Computed values

Formula & Space group & System & Method & Remark & Result \\
\hline
W$_2$C & P$\bar{3}$1m, no. 162 & La diffusing by the vacancy mechanism, W-site substitutional–vacancy pair, vacancy also on the W site & PBEsol on r²SCAN geometries & the same calculation in r2SCAN missed its lab check & activation energy of diffusion at a fixed vacancy concentration 2.12 eV \\
Si–N bond rupture upon HF attack on the silicon nitride model compound Si(OH)$_3$-NH$_2$ in aqueous media & - & with 1 more explicit water and 1 M etchant, adduct-forming associative path & DLPNO-CCSD(T)/CBS//B3LYP-D4 plus ωB97M-V/SMD solvation & this method missed its lab check & Gibbs energy of the reactant complex relative to the separated reactants (25 °C) 18.2 kJ/mol; Gibbs energy of the first transition state relative to the separated reactants (Si-F forms, 25 °C) 39.8 kJ/mol; Gibbs energy of the intermediate relative to the separated reactants (adduct, 25 °C) -53.4 kJ/mol; Gibbs energy of the second transition state relative to the separated reactants (Si-N breaks, 25 °C) -37.6 kJ/mol; Gibbs energy of the product complex relative to the separated reactants (25 °C) -48.8 kJ/mol \\
the aqueous cleavage of the Al-N bond of Al(OH)F(H2O)-NHAl(OH)2(H2O) (a cluster model of AlN) by F⁻ & - & 3 further explicit waters, etchant at 1 mol/L, a path on which the metal first binds the new group & PBE0-D3(BJ)/SMD//B3LYP-D4 & this method missed its lab check; the change with temperature is unreliable; the metal has fewer neighbors than in many solids, so may react far more easily than its film; the metal may hold too few waters; ωB97M-V's barriers on metals are below measured ones; forms with a further bridge, which can be much lower, were left out & log10 of the Eyring rate per bond in s⁻¹ (80 °C, 1 mol/L of etchant) 6.7 \\
loss of a C atom from CHC* to the Al-terminated Ni$_2$Al$_3$(10$\bar{1}$1) surface, leaving CH* + C* & - & - & harmonic transition-state theory on optB88-vdW//rev-vdW-DF2 & the same calculation in rev-vdW-DF2 missed its lab check on barriers & log10 of the forward rate constant in s⁻¹ (200 °C) -1.7; log10 of the forward rate constant in s⁻¹ (300 °C) 0.8; log10 of the forward rate constant in s⁻¹ (400 °C) 2.7; log10 of the backward rate constant in s⁻¹ (300 °C, per site at unit coverages) -13.0 \\
vapor-phase ligand metathesis of RuHF$_4$ with SiH$_4$ giving RuH$_2$F$_3$ and SiH$_3$F & - & - & CCSD(T)//ωB97X-D3(BJ) & not checked against measurements; a species has a lower, rearranged form; a species is a high-lying doublet, not what would really form & reaction enthalpy at 298 K -36.0 kJ/mol \\
reaction Pt(CH2CHCH2)2* → Pt(CH2CHCH2)* + CH2CHCH2* on Si-terminated PtSi(011) (axes b < a < c) precovered with 3.8 N(CH3)2 per nm² & - & A = 1.58 nm² & harmonic transition-state theory on rev-vdW-DF2 & this method missed its lab check on clean surfaces' barriers; may be too fast, as any rise to the separated fragments isn't counted & log10 of the forward rate constant in s⁻¹ (200 °C) 10.2; log10 of the forward rate constant in s⁻¹ (300 °C) 10.7; log10 of the forward rate constant in s⁻¹ (400 °C) 11.0; log10 of the reaction probability per collision from the gas (300 °C, if the layer doesn't block it) 0.0 \\
the reaction CHCHC* → CHC* + CH* on Ir(211) precovered with 5.5 O per nm² & - & 1.09 nm² cell & r²SCAN+rVV10//rev-vdW-DF2 & not checked against measurements & reaction energy (each species adsorbed separately) -0.25 eV \\
reaction Rh(hfac)(CO)2* → Rh(hfac)(CO)* + CO* on Rh(111) precovered with 5.7 CO per nm² & - & 1.57 nm² cell, hfac: hexafluoroacetylacetonate & rev-vdW-DF2 & this method missed its lab check on clean surfaces' barriers & activation barrier from the adsorbed reactant 0.27 eV; energy of the transition state relative to the gas-phase reactant -2.20 eV; energy of the transition state less that on the clean surface, both relative to the gas 0.78 eV \\
Si-site vacancy with H added, near the interface of SiO$_2$ on the polar faces of 4H-SiC & - & depth 0.7 Å in the 4H-SiC, SiO$_2$ on Si-face (0001), interface 1 & TASK & one site in one model; a metastable level in HSE06; the passivant doesn't stay bonded at the defect; the defect moves or rebonds away from this site; includes a wider rearrangement of the stack; its depth differs with its charge; a broken-symmetry spin state; the same calculation in HSE06 missed its lab check & transition level above valence band of 4H-SiC (+2/+1) 0.16 eV \\
bond-breaking step RuF5* → RuF4* + fluorine adatom on ruthenium (0001) with a preadsorbed C2H5 density of 4.9 nm⁻² & - & periodic surface cell of 1.02 square nanometres & harmonic transition-state theory on rev-vdW-DF2 & this method missed its lab check on clean surfaces' barriers; the layer rearranges into a higher form than its reference, and a lower one may exist; the layer has a lower arrangement that the search missed; the search may have missed a lower arrangement of the layer; may be too fast, as any rise to the separated fragments isn't counted; further bonds break past the saddle & log10 of the forward rate constant in s⁻¹ (200 °C) 10.6; log10 of the forward rate constant in s⁻¹ (300 °C) 11.1; log10 of the forward rate constant in s⁻¹ (400 °C) 11.4 \\
adsorbed CO on a bare α-Al$_2$O$_3$ (1$\bar{1}$02) surface & - & molecularly adsorbed at 0.82 per nm² & r²SCAN+rVV10 & - & net Bader charge on the adsorbate -0.04 e; vacuum level shift on adsorption -0.24 eV \\
amorphous In-Ga-O with In:Ga = 1:1 & - & O atom (bonded to 2 In and 1 Ga; 2.73 Å from the defect) at interstitial H (charge -1; as a hydroxyl; nearest metals Ga at 2.4 Å, In at 2.7 Å, In at 2.8 Å, Ga at 3.0 Å and Ga at 3.1 Å) & r2SCAN & such values missed their lab check; a learned potential made the glass; it may ionize in a larger cell; metals trap two of the electrons, and in HSE06 such forms are almost never as stable as charge +1 & quadrupole coupling C_Q of ¹⁷O 5.58 MHz; field-gradient asymmetry η 0.09 \\